Simulation summary

When S on the Si site at the (114)[1-10] symmetric tilt grain boundary in C11b WSi₂ (most favorable segregation site, 1 solute per 0.82 nm²) is calculated with r2SCAN, the shortest S-W distance from the solute is 2.30 Å, the shortest S-Si distance from the solute is 2.41 Å, the Bader charge of the S solute is -0.99 e and the Voronoi volume of the S solute is 15.1 Å³.